Calculated properties

Zn3CoBr8, 2D slab by HSE06 (remark: doubtful: the run may have ended in a false, metastable or unconverged electronic or spin state) -> E_vac − E_VBM 7.4 eV
GeBi2Te4, sheet by MS2 (remark: doubtful) -> E_vac − E_VBM 5.3 eV
BiSbSeTe2, 2D slab by r²SCAN (remark: doubtful) -> E_vac − E_VBM 5.5 eV
WMoSe3Te, sheet, -0.75% uniaxial strain along a shortest lattice vector by HSE06@PBE (remark: doubtful) -> E_vac − E_VBM 5.4 eV
CrOBr, 2D slab by HSE06 -> E_vac − E_VBM 6.9 eV
FeGaO2I2, 2D slab by HSE06 (remark: doubtful: the k-points may have missed a band edge, or a crossing of bands) -> E_vac − E_VBM 6.0 eV
ordered W0.5Mo0.5O3, 2D slab, -1% biaxial strain in its plane by LDA (remark: doubtful) -> E_vac − E_VBM 8.9 eV
Sb4S3SeTe2, 2D slab by GGA-PBEsol (remark: doubtful) -> E_vac − E_VBM 5.2 eV
SnSSe, 2D slab by GGA-PBEsol (remark: doubtful) -> E_vac − E_VBM 5.6 eV
Ba5SnO6, 2D slab, on the lattice of Pb5SnO6 by GGA-PBE (remark: doubtful) -> E_vac − E_VBM 1.4 eV
InSe, sheet by HSE06 -> E_vac − E_VBM 6.5 eV
WMoTe4, sheet by HSE06@PBE -> E_vac − E_VBM 4.9 eV
InS, 2D slab by GGA-PBEsol -> E_vac − E_VBM 5.8 eV
CoCl2, sheet, +1.5% uniaxial strain along a shortest lattice vector by PW91 -> E_vac − E_VBM 6.3 eV
MoSeTe, 2D slab, +1.5% biaxial strain in its plane by LDA (remark: doubtful) -> E_vac − E_VBM 5.2 eV
ordered W0.5Mo0.5O2, 2D slab by HSE06@PBE -> E_vac − E_VBM 6.9 eV